DFT results

Q: What does HSE06 on r2SCAN geometries give for a Ga atom (bonded to 4 O; 3.83 Å from the defect) at interstitial H (charge -1; as a hydroxyl; nearest metals Ga at 2.4 Å, Zn at 2.6 Å, Ga at 2.6 Å, In at 2.7 Å and In at 2.9 Å) in a-InGaZnO4 obtained at a quenching rate of 3 K ps⁻¹ (remark: such values missed their lab check; a learned potential made the glass; metals trap two of the electrons, and in HSE06 such forms are almost never as stable as charge +1; includes a lasting rearrangement of the glass)?
A: The quadrupole coupling C_Q of ⁷¹Ga is 22.6 MHz.